First-principles data

Within PBEsol ΔSCF on r2SCAN+rVV10 geometries, a C atom (bonded to H, 2 C and Ru; one of 10 alike) of intact adsorbed RuCp2 on amorphous HfO2 with 6.7 F per nm² (coverage 0.84 per nm²) (remark: its lab check passed, but had no case like this; one small patch, and a learned potential made the glass; the surface is metastable, as it has a lower form) is found to have an EB(C 1s) (adsorbate-free surface E_vac = 0, calibrated to one experimental line) of 290.58 eV.